Q: What does GGA-PBEsol give for a neutral As-on-Al antisite (site 2 of 2) in indium gallium aluminum arsenide In3Ga2Al3As8 (space group P222) (32-atom cell, from the pure elements)?
A: The E_form is 2.20 eV.

Task: estimate the r2SCAN+SOC result for Zn on the Au site in Ti6PtAu intermetallic (space group Pm-3) (1 in 4).
Answer: D(E) averaged from about 0.4 eV below to about 0.4 eV above E_F 1.095 states/eV per atom

Task: estimate the GGA-PBEsol result for a neutral vanadium monovacancy in K2VFCl4 (space group P4/mmm) (32-atom cell).
Answer: D(E) averaged from about 0.4 eV below to about 0.4 eV above E_F 0.435 states/eV per atom, spin polarisation near the Fermi level 67.35 %, total magnetic moment per cell 3.011 μ_B and largest atomic spin magnetic moment 0.814 μ_B

Task: estimate the LDA (VWN) result for Ta substituting for Fe in bcc Fe (space group Im-3m) (12.5% Ta).
Answer: D(E) averaged from about 0.4 eV below to about 0.4 eV above E_F 0.820 states/eV per atom, spin polarisation near the Fermi level 12.17 %, total magnetic moment per cell 13.71 μ_B and largest atomic spin magnetic moment 2.349 μ_B

Q: What does GGA-PBEsol give for Pt on the Co site (next to 7 Si and 1 V) in vanadium cobalt silicide VCo2Si3 (space group R3m) (1 in 8)?
A: The ΔE_sub is -0.37 eV.

Q: What does r2SCAN+SOC give for a neutral Al vacancy (site 2 of 4) in Sc3HfAl8 (space group Cm) (36-atom cell)?
A: The D(E) averaged from about 0.4 eV below to about 0.4 eV above E_F is 0.541 states/eV per atom.

Task: estimate the SOGGA11 result for Mg on the Te site (6-fold site) in Te4O9 (space group R-3) (1 in 8) (remark: doubtful: the moment doesn't fit the electron count, so bands are partly filled on this k-mesh).
Answer: total magnetic moment per cell 1.455 μ_B and largest atomic spin magnetic moment 0.138 μ_B

Q: What does r2SCAN meta-GGA give for Co4Ni intermetallic (space group I4/m)?
A: The ΔE_f is -0.01 eV per atom.

Task: estimate the HISS+SOC result for BaAg2Al intermetallic (space group R-3m).
Answer: D(E) averaged from about 0.2 eV below to about 0.2 eV above E_F 0.461 states/eV per atom and Fermi velocity averaged over the Fermi surface 6.766 10⁵ m/s

Q: What does HSE06 hybrid DFT give for a neutral Si-on-Ta antisite (9-fold site) in tantalum silicide Ta2Si (space group Pnma) (24-atom cell)?
A: The D(E) averaged from about 0.4 eV below to about 0.4 eV above E_F is 0.293 states/eV per atom.

Q: What does PET-OMat-S (machine-learned potential) give for Ga on the Sn site (site 1 of 3) in CaNb6Sn6 intermetallic (space group P6/mmm) (1 in 12)?
A: The ΔE_sub is 0.20 eV.

Task: estimate the r2SCAN meta-GGA result for a neutral As monovacancy (site 1 of 3) in strontium magnesium copper arsenide Sr2MgCu3As4 (space group P-4m2) (40-atom cell).
Answer: average outward movement of the atoms coordinating the defect site 0.108 Å and maximum change in position of a host atom 0.161 Å

Q: What does DFT-LDA give for a thin (11-20)-oriented layer of strontium tin germanide SrSn2Ge2 (about 10 Å thick (on the ordered crystal's own axes))?
A: The electron work function is 4.02 eV.

Task: estimate the DFT-LDA result for a (110)-oriented surface of La2ScZn intermetallic (space group P4mm) (5.0 Å film).
Answer: D(E) averaged from about 0.2 eV below to about 0.2 eV above E_F 1.532 states/eV per atom

Task: estimate the HSE06 hybrid DFT result for the rubidium lithium aluminum fluoride Rb2LiAlF6 (space group P-3m1).
Answer: cell length a 5.955 Å, lattice parameter c 4.953 Å, crystal density 3.480 g/cm^3, mean nearest-neighbour distance 2.067 Å and shortest interatomic distance d_min 1.811 Å

Task: estimate the vdW-DF-C09 result for the (110) surface of Cs2PtF6 (space group Fm-3m) (9.5 Å film).
Answer: VBM depth below vacuum 6.48 eV

Task: estimate the r2SCAN meta-GGA result for the cesium gold bromide Cs3Au2Br (space group P4/mmm).
Answer: hole eff. mass (directional harmonic avg.) 0.420 m0

Task: estimate the BEEF-vdW result for Cl on the S site (site 2 of 3) in Sc5GeS5 (space group C2/m) (1 in 20) (remark: doubtful: it includes the strain energy of another functional's geometry).
Answer: ΔE_sub 0.55 eV

Task: estimate the PBEsol+D3(BJ) result for Bi on the Sb site (site 2 of 2) in B7P3As2Sb2 (space group R3m) (1 in 8).
Answer: computed E_LUMO − E_HOMO 0.032 eV

Q: What does r2SCAN meta-GGA give for P on the Se site in a sheet of Ta2BSe2 (1 in 14)?
A: The cell length a is 3.377 Å, the vertical height h between the lowest and highest atoms is 5.912 Å, the ⟨d⟩ from the doped site to its 3 NNs is 2.486 Å and the per-atom area change ΔA/A_0 is -0.328 %.

Q: What does r2SCAN meta-GGA give for ordered AlP0.5Sb0.5 (11-20) (space group R3m) (6.2 Å film)?
A: The conduction band minimum below the vacuum level is 4.93 eV.

Task: estimate the HSE06 hybrid DFT result for a (11-20)-oriented surface of nickel silver fluoride NiAgF2 (space group R-3m) (5.8 Å film) (remark: doubtful).
Answer: conduction band minimum below the vacuum level 3.46 eV

Task: estimate the HSEsol result for Ti4SiN2 (space group Cmcm).
Answer: D(E) averaged from about 0.4 eV below to about 0.4 eV above E_F 0.385 states/eV per atom

Task: estimate the GGA-PBEsol result for Hf2Nb2CN2 (100) (space group Imm2) (8.8 Å film).
Answer: computed band gap 0.00 eV

Q: What does PBEsol+DMFT give for C15 TaV2?
A: The largest local d moment surviving at long times in the paramagnet is 0.196 μ_B and the maximum equal-time d-shell moment is 1.860 μ_B.

Task: estimate the r2SCAN meta-GGA result for Sb on the S site (site 2 of 2) in MnCr2GeS6 (space group R3) (1 in 18) (remark: doubtful: this method may have relaxed the cell to another structure than the given one).
Answer: D(E) averaged from about 0.4 eV below to about 0.4 eV above E_F 0.226 states/eV per atom, spin polarisation near the Fermi level 18.46 % and total magnetic moment per cell 30.01 μ_B

Q: What does rMS-RPBEl give for RbSrCl2Br (space group P4/mbm) (remark: doubtful: it includes the strain energy of another functional's geometry)?
A: The ΔE_f is -2.18 eV per atom.

Q: What does HSE06 hybrid DFT give for the silver tin selenide Ag2SnSe3 (space group Fdd2) (remark: doubtful: it includes the strain energy of another functional's geometry)?
A: The ΔE_f is -0.31 eV per atom.

Q: What does GLLB-SC give for SnGeSe2S2 (space group P1)?
A: The computed band gap is 2.80 eV.

Task: estimate the r2SCAN+SOC result for Ge10SiC (space group Cm).
Answer: D(E) averaged from about 0.4 eV below to about 0.4 eV above E_F 0.078 states/eV per atom

Q: What does HSE06 hybrid DFT give for a neutral Br monovacancy in Cs2ZrCl4Br2 (space group C2/m) (36-atom cell, from the pure elements) (remark: doubtful: it includes the strain energy of another functional's geometry)?
A: The E_form is 3.19 eV.

Q: What does HSE06 hybrid DFT give for the titanium indium sulfide Ti3InS6 (space group R-3) (remark: doubtful)?
A: The D(E) averaged from about 0.4 eV below to about 0.4 eV above E_F is 0.285 states/eV per atom.